Computed values

ZrAl (P4/mmm) / PET-OMAD-S (machine-learned potential) (remark: doubtful: the cell and its end members may not have kept one structure) / alloy formation energy referenced to the Fm-3m phases of zirconium and aluminum -482.6 meV/atom
L12 zirconium trialuminide / PBE / alloy formation energy referenced to the Fm-3m phases of zirconium and aluminum -477.2 meV/atom